Computed values

Compound, Symmetry, Functional, Crystal density [g/cm^3], Energy relative to competing phases [meV/atom], Cohesive energy of the solid [eV per atom]
TiPtCa₂O₆, P2₁/c, r²SCAN, 6.13, 23, 5.75